crystal & symmetry & method & density of states within about 0.2 eV of the Fermi energy [states/eV per atom] \\
\hline
Ru$_3$Rh & #194 & AM05 & 0.878 \\